Computed values

Crystal & Symmetry & Case & Theory & Remark & Result \\
\hline
bare monoclinic HfO2(-111) & - & surface Hf atom (bonded to 5 O, and to N of the adsorbate; 1.1 Å below the adsorbate-free surface's top heavy atom) beside the adsorbed product of the step Hf(NMe2)3* → Hf(NMe2)2* + NMe2* (earlier: Hf(NMe2)4 dissociates at its bond to NMe2), coverage 0.76 per nm² & r2SCAN ΔSCF on r2SCAN+rVV10 geometries & its lab check passed, but had no case like this; its calibration, in a metal, may not carry over; the product may have lower forms; less sure for a transition metal in a compound & core-level Hf 4f7/2 binding energy (from the vacuum level of the adsorbate-free surface, calibrated to one measured line) 21.54 eV \\
HCl* decomposition into Cl* and H* on the Si-terminated (111) surface of NiSi$_{2}$ precovered with 15.6 Ni atoms per nm² & - & 1.15 nm² cell & optB88-vdW//rev-vdW-DF2 & the same calculation in rev-vdW-DF2 missed its lab check on clean surfaces' barriers; it binds differently on the clean surface & energy of the transition state less that on the clean surface, both relative to the gas -0.35 eV \\
R3m-structured InGaZnO$_{4}$ with 7.7×10²⁰ Br atoms per cubic centimeter in place of 1.56% of its O atoms & - & crystal with Ga and Zn in separate layers, periodic array of neutral dopants, site beside 1 Ga and 3 Zn, at the undoped r2SCAN lattice, no spin-orbit coupling & LAK on r2SCAN geometries & the same calculation in HSE06 missed its lab check & Fermi level above the valence band edge 3.043 eV; rise of the absorption edge 1.073 eV; optical effective mass of the electrons 0.389 m_e; unscreened plasma energy 1.65 eV \\
reaction SiH$_{3}$N(CH$_{3}$)$_{2}$* → N(CH$_{3}$)$_{2}$* + SiH$_{3}$* on Si-terminated tetragonal WSi$_{2}$(112) precovered with 6.4 Br per nm² & - & 1.24 nm² cell & rev-vdW-DF2 & this method missed its lab check on clean surfaces' barriers; the layer has a lower arrangement that the search missed; the surface itself rearranges; it binds differently on the clean surface & energy of the transition state less that on the clean surface, both relative to the gas 2.06 eV \\
O-site Cl dopant in amorphous InGaZnO (In/Ga/Zn = 1/1/2) & - & at an O site originally bonded to Ga at 1.88 Å, Zn at 2.02 Å, Zn at 2.07 Å, Zn at 2.08 Å, Fermi level at the conduction band minimum, against ½Cl2 and ½O2 & DFT (r2SCAN) & a learned potential made the glass; not checked against measurements; one site in one model; may include the glass's own relaxation & formation energy (charge +1) 1.12 eV \\
elementary step CH$_{2}$OH* + * → HCHO* + H* on NiAl(100) with Al termination & - & - & harmonic transition-state theory on RPBE//rev-vdW-DF2 & - & log10 of the forward rate constant in s⁻¹ (200 °C) 9.0; log10 of the forward rate constant in s⁻¹ (300 °C) 9.7; log10 of the forward rate constant in s⁻¹ (400 °C) 10.1; log10 of the backward rate constant in s⁻¹ (300 °C, per site at unit coverages) 1.6 \\
Sc,W:ZrO$_{2}$, orthorhombic Pbcn, 12.5% Sc + 6.25% W on cation sites & - & stress-free, one quasi-random Zr26Sc4W2O64 cell & DFT (PBEsol) & not checked against measurements & calculated band gap (counting any defect levels) 3.0 eV \\
amorphous oxide of In and Ga in the atomic ratio 1:2 & - & O atom (bonded to 3 Ga; 3.34 Å from the defect) at interstitial H (charge -1; as a hydroxyl; nearest metals Ga at 2.5 Å, Ga at 2.6 Å, In at 2.9 Å, In at 3.1 Å and Ga at 3.3 Å) & DFT (r2SCAN) & not checked against measurements; a learned potential made the glass; it may ionize in a larger cell; metals trap two of the electrons, and in HSE06 such forms are almost never as stable as charge +1; without the cell's charged background, about 0.2 eV higher per unit of positive charge; with the core hole its sign may differ & initial-state O 1s binding-energy shift (relative to its element's mean in the defect-free film) 0.22 eV; initial-state O 1s binding-energy shift (relative to the same atom without the defect) 0.01 eV \\
initially adsorbate-free Cu(110) slab with S added at an areal density of 5.6 nm⁻² & - & recoil ejection of S from the surface, kick along the outward normal to the S atom, which has 5 S-Cu bonds to the surface and is outermost, 0.72 nm² cell at 0 K, one trajectory after a recoil of 5.351 eV & r2SCAN molecular dynamics & - & gain in potential energy (at 9.41 fs) 0.74 eV; gain in potential energy (at 20.47 fs) 2.24 eV; gain in potential energy (at 34.8 fs) 3.65 eV; gain in potential energy (at 50.97 fs) 4.23 eV; gain in potential energy (at 75.64 fs) 4.68 eV; gain in potential energy (at 109.61 fs) 4.83 eV \\
6-atom Pt nanocluster on β-Si$_{3}$N$_{4}$(10$\bar{1}$0) whose surface holds 4.5 NH$_{2}$ and 4.5 NH per nm² & - & lowest flat-lying form & r2SCAN+rVV10 & a lower flat form between the capping groups may have been missed; the flat form isn't level & shortest Pt-Pt distance within the cluster 2.44 Å; shortest distance to a surface N atom 2.11 Å; net Bader charge on the cluster -0.65 e; net Hirshfeld spin moment on the cluster 0.0 μB; adhesion energy against the free cluster frozen in this shape (positive if bound) 7.25 eV \\
splitting of RuH$_{2}$(PF$_{3}$)$_{2}$* into RuH$_{2}$(PF$_{3}$)* + PF$_{3}$* on the mixed aluminum/ruthenium-terminated RuAl(110) surface & - & - & harmonic transition-state theory on RPBE//rev-vdW-DF2 & a ligand is bound by another atom than usual & log10 of the backward rate constant in s⁻¹ (300 °C, per site at unit coverages) 8.9 \\
amorphous In-Ga-Zn oxide (In:Ga:Zn = 5:1:3) & - & Zn atom (bonded to 4 O; 3.96 Å from the defect) at interstitial H (charge -1; as H on metal; nearest metals In at 1.8 Å, In at 1.9 Å, Zn at 2.7 Å, Zn at 3.4 Å and In at 3.4 Å) & DFT (r2SCAN) & such values missed their lab check; a learned potential made the glass; usually not the lowest form at this charge; includes a lasting rearrangement of the glass & quadrupole coupling C_Q of ⁶⁷Zn 19.5 MHz; field-gradient asymmetry η 0.55 \\
the reaction Mo(N(CH3)2)3* → Mo(N(CH3)2)2* + N(CH3)2* on Mo/Si-terminated tetragonal MoSi2(110) & - & - & RPBE//rev-vdW-DF2 & - & activation barrier from the adsorbed reactant 0.98 eV \\
AlSb & F-43m & Ti on Al's site, charge -1, 2 unpaired electrons, no free-carrier scattering, 1e20 defects/cm³, 300 K, relaxation-time approximation & r2SCAN + T-matrix and Boltzmann transport & this method missed its lab check on dopants that give free carriers; the defect's scattering is probably a little low; leaves out scattering by the defect's spin or reorientation & phonon frequency (below which 50% of the heat is carried) 1.5 THz; phonon mean free path (below which 50% of the heat is carried) 230 nm \\
the reaction TiCpCl3(g) + 1/2 H2(g) + 7/2 SiH4(g) → TiSi2(s) + 3/2 SiCl2(g) + 5 CH4(g) & - & - & optB88-vdW//rev-vdW-DF2 & this method missed its lab check, putting depositions too far uphill & electronic reaction energy -2.97 eV; reaction free energy with each gas at 1 bar (200 °C) -3.11 eV; reaction free energy with each gas at 1 bar (300 °C) -3.31 eV; reaction free energy with each gas at 1 bar (400 °C) -3.51 eV \\
wurtzite GaN & P63mc & B on Ga's site next to Mn on Ga's site, charge -1, spin 5/2, about C1 symmetry, nucleus: Ga with 4 N at 1.91 to 1.96 Å, 3.17 Å from the atom with the most spin, mean of 2 alike & r2SCAN on HSE06 geometries & - & quadrupole coupling eQVzz/h of ⁶⁹Ga -10.6 MHz; net spin on the atom (in its Voronoi cell) 0.008 electrons \\